Calculated properties

r2SCAN meta-GGA run on Pd3NiW [No. 8] finished: mean distance from Pd to its 12 nearest neighbours = 2.717 Å, mean distance from Ni to its 12 nearest neighbours = 2.700 Å